{"compound": "Ni4Pd3Mn", "space_group": "Immm", "method": "DFT (PBEsol)", "average DOS within approximately ±0.2 eV of the Fermi level [states/eV per atom]": 1.198, "spin polarization near the Fermi level [%]": -65.05, "maximum spin magnetic moment on a single atom [μB]": 3.652}
{"compound": "Cd2BeSeTe2", "space_group": "Imm2", "system": "in the BeZn2SeTe2 lattice", "method": "HSE06 hybrid DFT", "remark": "doubtful", "hole eff. mass (directional harmonic avg.) [m_e]": 0.295}
{"compound": "NiAs-type BaO", "space_group": "P63/mmc", "system": "at 16 GPa", "method": "HSE06 hybrid DFT", "calculated band gap [eV]": 3.68, "lab value": "BaO (rocksalt, Fm-3m) at ambient pressure: band gap = 4.0 eV"}
{"compound": "Cu3Ag4Co", "space_group": "P3m1", "method": "DFT-LDA", "average DOS within approximately ±0.2 eV of the Fermi level [states/eV per atom]": 0.554, "spin polarization near the Fermi level [%]": -46.45, "maximum spin magnetic moment on a single atom [μB]": 1.731}
{"compound": "C3H6WN2O6", "space_group": "P21/m", "method": "HSE06 hybrid DFT", "remark": "doubtful: it includes the strain energy of another functional's geometry", "ΔHf [eV/atom]": -0.54}
{"compound": "TiCa2GeO6", "space_group": "I4/m", "method": "HSE06 hybrid DFT", "mean atomic volume [Å3/atom]": 10.7}
{"compound": "AlSrBa2O", "space_group": "P4/mmm", "method": "HSE06 hybrid DFT", "average DOS within approximately ±0.2 eV of the Fermi level [states/eV per atom]": 0.528, "polycrystalline shear modulus in the Voigt-Reuss-Hill approximation [GPa]": 21.81, "VRH Young's modulus [GPa]": 54.12, "elastic stiffness coefficient c11 [GPa]": 57.03, "elastic stiffness coefficient c12 [GPa]": 11.42, "elastic stiffness coefficient c13 [GPa]": 30.00}
{"compound": "Au2VTi3", "space_group": "Cm", "method": "r2SCAN meta-GGA", "mean atomic volume [Å3/atom]": 16.3}
{"compound": "Pt2TaS3Se3", "space_group": "Cm", "system": "+3.6% equibiaxial strain in (100)", "method": "vdW-DF-cx", "calculated band gap [eV]": 0.00}
{"compound": "ordered RbPbAs0.5P0.5", "space_group": "R3m", "system": "in the Cs2Pb2AsP lattice", "method": "HSE06 hybrid DFT", "electron effective mass [m_e]": 0.24}
{"compound": "NiCr4InSe8", "space_group": "F-43m", "method": "MACE-MPA-0 (machine-learned potential)", "mean atomic volume [Å3/atom]": 21.3}
{"compound": "Sn3Hf2S4Se6", "space_group": "P3m1", "system": "-1.5% equibiaxial strain in (0001)", "method": "r2SCAN+D3(BJ)", "electron effective mass [m_e]": 0.49}
{"compound": "InAg2SbSe4", "space_group": "I-4m2", "system": "+1% equibiaxial strain in (001)", "method": "r2SCAN meta-GGA", "average DOS within approximately ±0.2 eV of the Fermi level [states/eV per atom]": 0.237, "elastic strain energy [meV atom⁻¹]": 1.917, "average in-plane normal stress (+ tensile, − compressive) [GPa]": 1.284}
{"compound": "ordered Cd0.25Hg0.75Te", "space_group": "Pmn21", "system": "-0.75% equibiaxial strain in (001)", "method": "r2SCAN meta-GGA", "maximum first-shell Te–neighbour separation r_max [angstrom]": 2.846, "out-of-plane strain normal to (001) [%]": 0.556}
{"compound": "Au2CaGeS2Se2", "space_group": "C2", "system": "-2.4% equibiaxial strain in (100)", "method": "HSE06+D3", "calculated band gap [eV]": 2.02}
{"compound": "Ti4V2Ge5", "space_group": "Ibam", "method": "r2SCAN meta-GGA", "mean atomic volume [Å3/atom]": 15.1}
{"compound": "MgMnRu2", "space_group": "R-3m", "system": "-1.5% biaxial strain in the (0001) plane", "method": "BEEF-vdW", "average DOS within approximately ±0.4 eV of the Fermi level [states/eV per atom]": 1.050, "maximum spin magnetic moment on a single atom [μB]": 2.374}
{"compound": "ZrNbC2", "space_group": "P4/mmm", "method": "DFT (PBEsol)", "calculated band gap [eV]": 0.00}
{"compound": "Al9Ag2Cu4", "space_group": "C2/m", "system": "uniaxial [010] strain of +1.5%, laterally clamped", "method": "N12", "average DOS within approximately ±0.4 eV of the Fermi level [states/eV per atom]": 0.329, "elastic strain energy [meV atom⁻¹]": 1.423, "uniaxial normal stress (compression negative) [GPa]": 2.452}
{"compound": "Cu2MgSiSSe3", "space_group": "Cm", "system": "Cm ordered phase, 50% dissimilar pairs", "method": "HSEsol", "calculated band gap [eV]": 1.93}
{"compound": "ordered Sn0.5Ge0.5GaP2", "space_group": "Fmm2", "method": "WC", "average DOS within approximately ±0.2 eV of the Fermi level [states/eV per atom]": 0.258}
{"compound": "Cu5Pt", "space_group": "P2/m", "method": "optB88-vdW+SOC", "average DOS within approximately ±0.2 eV of the Fermi level [states/eV per atom]": 0.318}
{"compound": "Nb2TiCaO8", "space_group": "I-4m2", "method": "r2SCAN meta-GGA", "hole eff. mass (directional harmonic avg.) [m_e]": 1.512, "median optical transition energy E_med [eV]": 6.714}
{"compound": "TiNi2Ga", "space_group": "P4/mmm", "system": "on the lattice of TiNi2Al", "method": "DFT (PBEsol)", "remark": "without LO-TO splitting", "highest optical phonon frequency at Γ [cm-1]": 282}
{"compound": "V2Se5", "space_group": "Pmmn", "method": "vdW-DF-cx", "calculated Eg (direct) [eV]": 0.355}
{"compound": "Ru3HfC", "space_group": "Pm-3m", "system": "-1.6% equibiaxial strain in (110)", "method": "r2SCAN meta-GGA", "density [g cm⁻³]": 12.51, "average nearest-neighbor distance ⟨dNN⟩ [angstrom]": 2.174, "shortest Hf–X distance (X in the first shell) [angstrom]": 2.824, "maximum first-shell Hf–neighbour separation r_max [angstrom]": 2.903, "out-of-plane strain normal to (110) [%]": 1.150}
{"compound": "NiCo3Ta2Si4", "space_group": "P-4m2", "method": "PBEsol+DMFT", "long-time d-shell moment in the paramagnet (maximum over sites) [μB]": 0.284, "largest equal-time local magnetic moment of any d shell [μB]": 1.341, "QP mass enhancement": 1.286}
{"compound": "ordered Mg0.25Hg0.75Se0.75Te0.25", "space_group": "P3m1", "method": "DFT (PBEsol)", "polycrystalline shear modulus in the Voigt-Reuss-Hill approximation [GPa]": 13.41, "VRH Young's modulus [GPa]": 36.72, "elastic stiffness coefficient c11 [GPa]": 66.26, "elastic stiffness coefficient c12 [GPa]": 41.33, "elastic stiffness coefficient c13 [GPa]": 33.28, "elastic stiffness coefficient c33 [GPa]": 73.57}
{"compound": "Tl2CdGeS4", "space_group": "I-42m", "method": "HSEsol", "electron effective mass [m_e]": 0.40}
{"compound": "Mo2Nb2CN3", "space_group": "P3m1", "system": "+1.2% [0001] uniaxial strain", "method": "r2SCAN+rVV10", "average DOS within approximately ±0.2 eV of the Fermi level [states/eV per atom]": 0.343}
{"compound": "Sr6TeS4Se", "space_group": "C2/m", "system": "P = 2 GPa", "method": "DFT (PBEsol)", "calculated band gap [eV]": 1.84}
{"compound": "NbZrTiN2", "space_group": "R3m", "method": "DFT (PBEsol)", "calculated band gap [eV]": 0.00}